{"formula": "GeS2 (amorphous)", "case": "reaction S-S + HBr → S-Br + H-S of one molecule with one S-S bond, one bond chosen as typical (2.06 Å), attacked S coordinated by 1 S and 1 Ge, leaving S by 1 S and 1 Ge, angle to the bond 102°", "xc": "r2SCAN on r2SCAN+rVV10 geometries", "remark": "not checked against measurements; a learned potential made the glass", "energy of the molecule beside the bond before it reacts (relative to the free gas and the empty glass) [eV]": -0.23}